* (0001)-oriented rhombohedral rhodium metal surface (R3̄m), 13.1 Å film: rev-vdW-DF2 E_vac − E_F 5.45 eV [experimental value: Rh (Fm-3m): work function 4.98 eV (thermionic)]
* In3Al3N5P (Cm), Ge substituting for Al (site 2 of 3), 1 in 9: r2SCAN0 (remark: doubtful: the k-mesh, or the interpolation on it, may be too coarse) net spin magnetic moment per cell 0.000 μ_B, maximum site-projected spin moment 0.000 μ_B
* Sr2N2Cl (C2/c), (010) surface, 4.1 Å film: HSE06 (remark: doubtful) conduction band minimum below the vacuum level 1.40 eV
* L12 TiIr₃, Nb(Ti) center, 1 in 8: rMS-RPBEl near-Fermi-level density of states (DOS, window half-width ≈ 0.4 eV) 0.659 states/eV per atom
* tetragonal Li₂HgSiSe₄ (I4̄2m): DD-PBE0 computed largest energy gap near the Fermi level 2.287 eV, computed E_LUMO − E_HOMO 2.287 eV
* monoclinic ScSbSeTe₂ (C2/m): HSE06+D3 computed E_g^dir 1.454 eV, hole conductivity effective mass (directional harmonic mean) 0.397 m_0
* orthorhombic NaLiCuAs (Ama2): SOGGA atomic volume 18.0 A^3/atom
* (010)-oriented orthorhombic Ta₃O₇F surface (Cmmm), 16.0 Å film: r2SCAN+D3(BJ) conduction band minimum below the vacuum level 3.03 eV
* orthorhombic Cr₄N (Fdd2): LDA near-Fermi-level density of states (DOS, window half-width ≈ 0.2 eV) 1.100 states/eV per atom
* Mn₂Ga₂Sn, (0001)-cut slab, about 15 Å thick (on the ordered crystal's own axes), with Cd for the outermost Ga: vdW-DF2 E_vac − E_F 4.28 eV
* trigonal Ti₃Cr₃CN₅ (P3m1), P(N) center (site 1 of 5), 1 in 20: HSE06 (remark: not the ground state; doubtful: the cell isn't fully relaxed) substitutional energy 4.44 eV
* monoclinic Li₂NbO₃ (C2/m): SevenNet-0 (machine-learned potential) atomic volume 10.0 A^3/atom
* orthorhombic barium indate (Pmm2), neutral Vac(O) center (site 4 of 4), 36-atom cell, from the pure elements: PBEsol defect formation energy 2.65 eV
* (010)-oriented monoclinic Ti₂Te₃ surface (C2/m), 7.5 Å film: r²SCAN conduction band minimum below the vacuum level 4.36 eV
* monoclinic W₂ReS₄Se₂ (Cm), 2D sheet, 1 layer: r²SCAN near-Fermi-level density of states (DOS, window half-width ≈ 0.2 eV) 0.510 states/eV per atom
* Ta₃Nb₄Rh, (110)-cut slab, about 9 Å thick: PBEsol cell parameter a 4.595 angstrom, cell parameter along the b axis 12.93 angstrom, mean distance to the closest neighbouring atom 2.716 angstrom, thickness d from the bottommost to the topmost atom 6.846 angstrom
* cubic RhNiAl₂ (Fm3̄m): PBEsol lowest zone-center optical phonon frequency (negative if imaginary) 169.0 cm⁻¹
* LiNbO3-type nickel(II) titanate: PBEsol+DMFT (remark: not the ground state) largest screened d-shell local moment in the paramagnetic phase 1.847 μ_B, largest instantaneous d-shell moment m_inst 1.892 μ_B
* K2Au2ZrTe4 (C222): HSE06 computed bandgap 1.72 eV
* Mo4GaGeC2 (P-6m2), (11-20) surface, 4.6 Å film: r²SCAN near-Fermi-level density of states (DOS, window half-width ≈ 0.2 eV) 0.636 states/eV per atom
* CoAu5, (101) film, about 11 Å thick ({331} on the underlying cubic axes), with Ag for the outermost Au: HSE06 near-Fermi-level density of states (DOS, window half-width ≈ 0.2 eV) 0.285 states/eV per atom, spin polarization near the Fermi level -11.16 %, maximum site-projected spin moment 2.409 μ_B
* La2AgCu (Pmc21): BEEF-vdW (remark: doubtful: it includes the strain energy of another functional's geometry) E_form -0.21 eV per atom
* tetragonal Nb₅Mn (P4/mmm), neutral Vac(Mn) center, 24-atom cell: PBEsol near-Fermi-level density of states (DOS, window half-width ≈ 0.4 eV) 1.095 states/eV per atom
* tetragonal Hg₂PoTe (P4/mmm), Ag(Po) center, 1 in 8: r²SCAN (remark: doubtful) substitutional energy 0.40 eV
* orthorhombic Ag₂Zn₄AlGaSe₈ (Amm2): PBEsol E_form -0.57 eV per atom
* (112̄0)-oriented hexagonal EuAuAs surface (P6₃/mmc), 6.6 Å film: SevenNet-l3i5 (machine-learned potential) surface energy γ 0.61 J m⁻²
* (112̄0)-oriented trigonal ZrNb₃CN₃ surface (P3m1), 6.1 Å film: MS-B86bl (remark: doubtful: it includes the strain energy of another functional's geometry) surface energy γ 2.58 J m⁻²
* orthorhombic Zr₃CN (Imm2): r²SCAN theoretical density 6.535 g/cm^3, mean distance to the closest neighbouring atom 2.267 angstrom, mean N–neighbor distance (6 nearest neighbors) 2.297 angstrom, mean C–neighbor distance (6 nearest neighbors) 2.302 angstrom
* tetragonal TiMoAl₆ (P4/mmm): r²SCAN cell parameter a 3.792 angstrom, unit cell dimension c 8.416 angstrom
* Na3GaI4 (I4/mmm), (100) surface, 16.0 Å film: HSE06 ionization energy 5.35 eV
* monoclinic KAgCl₃ (C2/c), neutral Vac(Ag) center, 30-atom cell: HSE06 (remark: doubtful) net spin magnetic moment per cell 1 μ_B, maximum site-projected spin moment 0.286 μ_B
* (001)-oriented A15 iron surface, 11.6 Å film: BEEF-vdW net spin moment 2.57 μB per atom